Computed values

[r2SCAN] scandium(III) sulfide [C2/c], P replacing S (P_{S}) (site 1 of 2), 1 in 30: M_tot per cell = 1 Bohr magnetons
[MGGAC] MoSi2-type Au2Al [I4/mmm], Mo substituting for Al, 1 in 9 (remark: doubtful): M_tot per cell = 1.314 Bohr magnetons
[rev-vdW-DF2] CsAgS3 [C2/c], Sb replacing S (Sb_{S}) (6-fold site), 1 in 24: M_tot per cell = 0.999 Bohr magnetons, largest local magnetic moment (spin contribution) = 0.234 Bohr magnetons
[r2SCAN] barium nickel vanadate [R-3], S replacing O (S_{O}) (site 2 of 2), 1 in 32: M_tot per cell = 0.000 Bohr magnetons, largest local magnetic moment (spin contribution) = 1.627 Bohr magnetons
[r2SCAN] reidite (ZrSiO4) [I41/a], Sb substituting for Zr, 1 in 4 (remark: doubtful: the moment doesn't fit the electron count, so bands are partly filled on this k-mesh): M_tot per cell = 0.876 Bohr magnetons, largest local magnetic moment (spin contribution) = 0.222 Bohr magnetons
[vdW-DF] BaRuO4F [C2/m], N replacing O (N_{O}) (site 3 of 3), 1 in 16: M_tot per cell = 3 Bohr magnetons, largest local magnetic moment (spin contribution) = 0.484 Bohr magnetons
[r2SCAN+rVV10] Ag3PS4 [Pmn21], Cr substituting for P, 1 in 4: M_tot per cell = 1 Bohr magnetons, largest local magnetic moment (spin contribution) = 1.374 Bohr magnetons
[HISS] Mg4CuO5 [I4/mmm], Sb replacing Cu (Sb_{Cu}), 1 in 5: M_tot per cell = 1 Bohr magnetons, largest local magnetic moment (spin contribution) = 0.190 Bohr magnetons
[r2SCAN+D3(BJ)] Hf2Zr2S5Se3 [Pm], neutral vacant Se site (Va_{Se}) (site 3 of 3), 24-atom cell (remark: doubtful: the moment doesn't fit the electron count, so bands are partly filled on this k-mesh): M_tot per cell = 1.578 Bohr magnetons, largest local magnetic moment (spin contribution) = 0.264 Bohr magnetons
[r2SCAN] wurtzite-stannite Cu2CdSiS4, vanadium replacing Si, 1 in 4: M_tot per cell = 1 Bohr magnetons, largest local magnetic moment (spin contribution) = 1.162 Bohr magnetons
[AM05] ferroelectric LiNbO3 [R3c], Pb substituting for Nb, 1 in 8: M_tot per cell = 0.999 Bohr magnetons, largest local magnetic moment (spin contribution) = 0.136 Bohr magnetons
[r2SCAN+rVV10] CaFAt, Sb replacing Ca (Sb_{Ca}) in a sheet, 1 in 8: M_tot per cell = 1 Bohr magnetons, largest local magnetic moment (spin contribution) = 0.553 Bohr magnetons
[HSE06] TiTaNiAl5 [P4/mmm], Cd replacing Al (Cd_{Al}) (next to 8 Al and 4 Ta), 1 in 20 (remark: doubtful): M_tot per cell = 10.6 Bohr magnetons
[r2SCAN+D3(BJ)] magnesium orthotitanate [Pbam], Nb replacing Ti (Nb_{Ti}), 1 in 4 (remark: doubtful): M_tot per cell = 1 Bohr magnetons
[r2SCAN] manganese mononitride [I4/mmm], O replacing N (O_{N}), 1 in 16 (remark: doubtful: the result may have an error that comes from the set-up or the analysis): M_tot per cell = 0.288 Bohr magnetons
[PBEsol] LiYS2 [I4_1/amd], neutral antisite Y on the Li sublattice (Y_{Li}), 32-atom cell (remark: doubtful: the moment doesn't fit the electron count, so bands are partly filled on this k-mesh): M_tot per cell = 0.686 Bohr magnetons, largest local magnetic moment (spin contribution) = 0.074 Bohr magnetons